According to rev-vdW-DF2//r2SCAN+rVV10, the etch step (*O)2Si(OH)2 + H2O(g) + H2O(g) → (*O)Si(OH)3 + *OH + H2O(g) (H2O breaking the Si-O back bond, with a second H2O as the proton's relay) on OH-terminated α-quartz SiO2(0001) (geminal silanols, 9.7 OH/nm²) (supercell cross-section 1.44 nm²) (remark: not checked against measurements; a better way to the gas may need less) has a desorption energy of the gaseous product of 0.58 eV.